{"compound": "pristine (111) facet of Al", "system": "ordered monolayer of the thiol C11H25NS (R-SH → RS* + ½ H2, R = 11-aminoundecyl), grafting density 3.63 molecules/nm², 1 per simulation cell", "method": "rev-vdW-DF2", "remark": "this kind of calculation missed its lab check; such tilts were far too large", "tilt of the tails from the surface normal [degrees]": 49}